## m-ZrO₂, complex formed by a Ga substitutional on Zr and an O vacancy, charge 0, spin 1/2, on the O site with 3 Zr at a mean 2.09 Å, about C1 symmetry, nucleus: Zr with 6 O at 2.04 to 2.28 Å, 3.48 Å from the atom with the most spin
DD-PBE0 on HSE06 geometries results
remark: hardly checked against measurements for such a metal; this charge is never the stable one; much of the isotropic part may be the PAW potential's error; the isotropic part is numerically unsure by about 3 MHz; the orbital term is left out, and may be large; the isotropic part lacks core polarization
⁹¹Zr Fermi contact term A_iso: -43.8 MHz

## an adlayer of acac on Pt(111), 1.29 nm² cell, acac: acetylacetonate
rev-vdW-DF2 results
remark: not checked against measurements
E_f/adsorbate (mean) at 0.8 per nm², gas references CH₄, H₂O and H₂: 4.84 eV
E_f/adsorbate (mean) at 1.6 per nm², gas references CH₄, H₂O and H₂: 4.83 eV
E_f/adsorbate (mean) at 2.3 per nm², gas references CH₄, H₂O and H₂: 4.85 eV
E_f/adsorbate (mean) at 3.1 per nm², gas references CH₄, H₂O and H₂: 5.13 eV
E_f/adsorbate (mean) at 4.7 per nm², gas references CH₄, H₂O and H₂: 5.56 eV

## gas-phase abstraction Pt(CH3)3Cp + F → Pt(CH2)(CH3)2Cp + HF
ωB97X-D3(BJ) results
Hirshfeld charge q(Pt) in the first product: 0.50 e
newly formed F–H bond distance in product 2: 0.93 angstrom
BO_Mayer(F–H) of the new bond in product 2: 0.97
Hirshfeld atomic charge of F in the second reaction product: -0.22 e

## α-quartz SiO₂ [#154], complex formed by a P substitutional on Si and a Si vacancy, net spin 1 μB at charge 0 and 0 μB at charge -1, in a metastable form at charge 0
HSE06 results
generalised configuration coordinate offset ΔQ between the 0 and -1 charge states: 2.07 amu^½ Å
ΔR_max between charge states 0 and -1: 0.18 angstrom

## bixbyite Y₂O₃, vacancy-mediated C diffusion on the O sublattice, path: the lowest for long-range travel, charge -2
r2SCAN results
remark: a rival form or path lies close; a doubtful electronic state; not checked against measurements
migration barrier at a hydrostatic volumetric strain of -1.5%: 2.350 eV
migration barrier at a hydrostatic volumetric strain of +1.5%: 2.193 eV
Em at -2% biaxial (001) in-plane strain, most favourable orientation: 2.238 eV
Em at +2% biaxial (001) in-plane strain, most favourable orientation: 2.016 eV
minimum hopping barrier among orientations at ε = -1% under uniaxial stress σ ∥ [110]: 2.248 eV
minimum hopping barrier among orientations at ε = +1% under uniaxial stress σ ∥ [110]: 2.203 eV

## Mg on the Mo site at the coincidence interface between tetragonal MoSi₂(110) and Ti-terminated TiN(111), one solute atom per 0.71 nm², matched at 4:9 surface cells, rotated by 0.1°, TiN strained by 0.9% and 0.6%
r2SCAN results
remark: not checked against measurements; an idealized interface, with no sites tried inside the TiN; the conductor would break within itself first
surface segregation energy from a substitutional site in bulk MoSi₂ to the TiN fracture surface (negative if favorable): -2.18 eV

## amorphous oxide of In and Ga in the atomic ratio 1:2, Ga atom (with a share of the trapped electrons; neighbours O at 1.83, 1.84 and 1.92 Å; nearest metal In at 2.54 Å; 3.7 Å from the defect) at interstitial H (charge -1; as a hydroxyl; nearest metals Ga at 2.4 Å, Ga at 2.4 Å, Ga at 2.5 Å, In at 2.6 Å and Ga at 3.1 Å)
HSE06 on r2SCAN geometries results
remark: such values missed their lab check; a learned potential made the glass; metals trap two of the electrons, and in HSE06 such forms are almost never as stable as charge +1; includes a lasting rearrangement of the glass
C_Q(⁷¹Ga): -13.3 MHz
EFG asymmetry parameter η: 0.85

## P2O5-SiO2 glass with an atomic ratio Si:P of 8:1 (model composition Si₃₂P₄O₇₄), reaction Si-O + CH3OH → Si-OCH3 + H-O of one molecule with one Si-O bond, at one 1.63 Å bond picked for a low transition state, with the attacked Si bonded to 4 O, and the leaving O to 1 P and 1 Si at an angle of 155° to the bond
PBE0-D3(BJ) on r2SCAN+rVV10 geometries results
remark: barely checked against measurements; the glass is a bond-switching model; probably about 0.2 eV too low, to judge by coupled cluster on molecules
ΔE‡ (relative to the separated gas molecule and glass): 0.35 eV
barrier to reaction from the molecule's energetically most favourable state beside the bond: 0.80 eV

## 4H-SiC, complex formed by an Al substitutional on Si and a Be substitutional on Si, 4H polytype, charge 0, spin 1/2, on the hexagonal site of Si and the quasi-cubic site of Si, about Cs symmetry, nucleus: C with 1 Be at 1.74 Å, 2 Si at 1.85 Å and 1 Al at 2.08 Å, 3.05 Å from the atom with the most spin
PBEsol on HSE06 geometries results
remark: the ground state is unsure; a mean over unlike nuclei or directions; may be spin-contaminated
site spin magnetisation (Voronoi-cell integration): 0.037 electrons

## AlN, complex formed by a C substitutional on N and a Ti substitutional on Al, charge -1, spin 1/2, about Cs symmetry, nucleus: Al with 4 N at 1.85 to 1.90 Å, 3.14 Å from the atom with the most spin, mean of 2 alike
HSE06 results
remark: the sign means little, as η is near 1
²⁷Al nuclear quadrupole coupling constant (NQCC): 2.84 MHz
EFG asymmetry parameter η: 0.90

## amorphous indium gallium zinc oxide with an atomic ratio of In:Ga:Zn = 10:1:1, O atom (bonded to 2 In and 1 Zn; 2.82 Å from the defect) at an O vacancy with one H 3.3 Å away (charge -1; as H on metal; the missing O was bonded to 2 Ga and 1 Zn; the metals nearest to the vacant site are Ga at 1.6 Å, In at 2.0 Å, Ga at 2.2 Å, Zn at 3.3 Å and In at 3.7 Å)
LAK on r2SCAN geometries results
remark: such values missed their lab check; a learned potential made the glass; it may ionize in a larger cell; metals trap two of the electrons, and in HSE06 such forms are almost never as stable as charge +1; includes a lasting rearrangement of the glass
¹⁷O quadrupole coupling constant (C_Q): -3.13 MHz

## W diffusion along the coincidence interface between Cu (111) and the (0001) face of β-Si₃N₄, matched at 9:1 surface cells, rotated by 0°, Si3N4 strained by -0.3% and -0.3%
r2SCAN results
remark: this method missed its lab check; an idealized interface; may depend on the cell's width
minimum activation energy over directions, referenced to bulk diffusion: -0.24 eV
Qgb − Qv + E_seg (minimum over directions, E_seg < 0 for segregation): -0.84 eV

## Σ85 (13 1 0)[001] symmetric tilt grain boundary in bcc Mo
r2SCAN results
remark: not checked against measurements; may depend on the cell's size
work of decohesion to relaxed, pristine free surfaces: 5.74 J m⁻²

## reaction Ru(CH2CHCHCH2)(PhEt)* → Ru(cyclo[C(CH2CH2)CHCHCHCHCH])(CH2CHCHCH2)* + H* on Ru(10-15) precovered with 5.9 O per nm², 1.69 nm² cell, PhEt: ethylbenzene
harmonic transition-state theory on RPBE//rev-vdW-DF2 results
remark: the layer rearranges into a higher form than its reference, and a lower one may exist; the search may have missed a lower arrangement of the layer; may be too fast, as any rise to the separated fragments isn't counted
log₁₀ of the forward rate constant kf (s⁻¹) at 200 °C: 0.7
log₁₀ of the forward rate constant kf (s⁻¹) at 300 °C: 2.6
log₁₀ of the forward rate constant kf (s⁻¹) at 400 °C: 3.9
log10 of the reactive sticking coefficient at 300 °C, neglecting site blocking by the layer: -15.0

## amorphous InGaZnO4 with 6.9 OH per nm², reaction O-H* + O-SiH2I* → (O)2SiH2* + HI (later ligand exchange; following O-H* + SiH2I2 → O-SiH2I* + HI; the grafted Si is bonded to one O of the surface), 1.16 nm² cell
rev-vdW-DF2//r2SCAN+rVV10 results
remark: not checked against measurements; one patch of a glass that a learned potential made
reaction energy including product desorption: 0.34 eV
reaction energy to the adsorbed products, before desorption: -0.04 eV
product desorption energy: 0.38 eV

## HfSiO4 [I41/amd], Sn on Hf's site, charge -1, spin 1/2, about D2d symmetry, nucleus: Si with 4 O at 1.61 to 1.63 Å, 3.65 Å from the atom with the most spin, mean of 4 alike
HSE06 results
remark: this charge is never the stable one; the isotropic part lacks core polarization
²⁹Si isotropic hf coupling (Axx + Ayy + Azz)/3: -16.1 MHz
anisotropic ²⁹Si hyperfine constant b (A∥ = a + 2b): -1.41 MHz

## amorphous oxide of In and Zn in the atomic ratio 1:2, O atom (bonded to 1 In and 2 Zn; 3.15 Å from the defect) at interstitial H (charge -1; as a hydroxyl; nearest metals Zn at 2.5 Å, Zn at 2.6 Å, Zn at 2.6 Å, In at 2.7 Å and In at 2.7 Å)
HSE06 on r2SCAN geometries results
remark: such values missed their lab check; a learned potential made the glass; it may ionize in a larger cell; metals trap two of the electrons, and in HSE06 such forms are almost never as stable as charge +1; includes a lasting rearrangement of the glass
¹⁷O quadrupole coupling constant (C_Q): 5.05 MHz

## bare aluminum (111) substrate, band of the C-O stretch of CO bonded to Mo (the higher in wavenumber of 2 such; one mode per cell) at the reacting site after the step Mo(CO)6 → Mo(CO)5* + CO*, 1.1 nm² cell
rev-vdW-DF2 results
remark: such values missed their lab check in r2SCAN+rVV10; the product may have lower forms
band position (harmonic approximation): 2042 cm^-1

## CeO₂ [#225], fluorite-type structure
r2SCAN results
Bader charge of O on the site beside 4 Ce and 6 O: -1.19 e

## gas-phase ligand exchange Ti(N(CH3)2)3Cp + Si2H6 → TiH(N(CH3)2)2Cp + CH3N(CH3)SiH2SiH3
transition-state theory with Eckart tunneling on ωB97M-V//ωB97X-D3(BJ) results
remark: not checked against measurements
decadic logarithm of the fraction of reactive collisions in the infinite-pressure limit at 100 °C: -14.5
decadic logarithm of the fraction of reactive collisions in the infinite-pressure limit at 200 °C: -12.9
decadic logarithm of the fraction of reactive collisions in the infinite-pressure limit at 300 °C: -11.8
decadic logarithm of the fraction of reactive collisions in the infinite-pressure limit at 400 °C: -11.1

## interstitial cobalt impurity in amorphous hydrogenated carbon (a-C:H, 36% H), charge 0, mean over cells' lowest sites
DD-PBE0 on r2SCAN geometries results
remark: not checked against measurements; the glass is a bond-switching model; charge or spin leaves the guest in some cells; the glass settled further in some cells
insertion energy relative to an isolated Co atom: -1.84 eV

## Au [#225], Se replacing Au at the coherent twin interface with (111) twin plane
PBEsol on rescaled r2SCAN geometries (VASP) results
remark: not checked against measurements; a lower structure may be missing
E_seg at the site nearest the fault plane, negative for binding: -0.052 eV
segregation energy at the lowest-energy site near the fault (negative = bound): -0.051 eV

## B-Nb₂O₅, As substitutional on Nb, with the pure elements as reservoirs
HSE06 results
remark: a hybrid suits this metal reservoir poorly; not checked against measurements
formation energy (charge +2, Fermi level at VBM): 4.00 eV

## zinc-blende SiGe [F-43m], S on Si's site, an ordered alloy, charge +1, spin 1/2, about Td symmetry, nucleus: Si with 4 Ge at 2.40 to 2.41 Å, 5.97 Å from the atom with the most spin, mean of 12 alike
HSE06 results
remark: the isotropic part lacks core polarization
²⁹Si isotropic hf coupling (Axx + Ayy + Azz)/3: -13.1 MHz
anisotropic ²⁹Si hyperfine constant b (A∥ = a + 2b): -0.62 MHz